[transition-state theory on rev-vdW-DF2//r2SCAN+rVV10] a-SiO2 (4.1 OH/nm²), HfCl4 adsorbed on a full inhibitor layer of phenol (bound by phenol + OH* → C6H5O* + H2O; 4.1 per nm²), 1.45 nm² surface unit cell (remark: not checked against measurements; one patch of a glass that a learned potential made; the slab has a lower form; with estimated vibrations): log10 of the rate coefficient for molecular desorption in s⁻¹ at 150 °C = 12.3
[transition-state theory on rev-vdW-DF2//r2SCAN+rVV10] bare W(110), dichlorobis(cyclopentadienyl)hafnium adsorbed on a full inhibitor layer of butanethiol (bound by BuSH → C4H9S* + ½ H2; 6.1 per nm²), less one molecule per cell,, 1.48 nm² cell (remark: not checked against measurements; the reference layer relaxed to a lower form; with estimated vibrations): log10 of the rate coefficient for molecular desorption in s⁻¹ at 150 °C = 12.3
[transition-state theory on r2SCAN+rVV10] bare (111) face of copper, H2O adsorbed on a full inhibitor layer of thiophene (bound by thiophene → C4H3S* + ½ H2; 4.7 per nm²), 1.48 nm² surface unit cell (remark: this method missed its lab check on layers' densities and losses; includes a rearrangement of the surface; the reference surface relaxed to a lower form): log10 of the rate coefficient for molecular desorption in s⁻¹ at 150 °C = 12.9
[transition-state theory on optB88-vdW//r2SCAN+rVV10] bare (0001) face of ruthenium, tricarbonyl(trimethylenemethane)ruthenium adsorbed on a full inhibitor layer of diethyl disulfide (bound by Et2S2 → 2 C2H5S*; 2.5 per nm²), 1.57 nm² surface unit cell (remark: not checked against measurements; with estimated vibrations): log10 of the rate coefficient for molecular desorption in s⁻¹ at 150 °C = 12.8
[transition-state theory on rev-vdW-DF2//r2SCAN+rVV10] bare TiN(100) surface, bis(cyclopentadienyl)nickel adsorbed on a full inhibitor layer of aniline (bound by aniline → C6H6N* + ½ H2; 4.5 per nm²), 1.78 nm² surface unit cell (remark: not checked against measurements; its electronic state is in doubt; with estimated vibrations): log10 of the rate coefficient for molecular desorption in s⁻¹ at 150 °C = 12.9
[transition-state theory on optB88-vdW//r2SCAN+rVV10] a-HfO2 (6.7 OH/nm²), HfCl4 adsorbed on a full inhibitor layer of pinacolborane (bound by HBpin + H* → BC6H12O2* + H2; 3.3 per nm²), 1.19 nm² surface unit cell (remark: not checked against measurements; one patch of a glass that a learned potential made; with estimated vibrations): log10 of the rate coefficient for molecular desorption in s⁻¹ at 150 °C = 10.8, log10 of the rate coefficient for molecular desorption in s⁻¹ at 250 °C = 11.9, log10 of the rate coefficient for molecular desorption in s⁻¹ at 350 °C = 12.6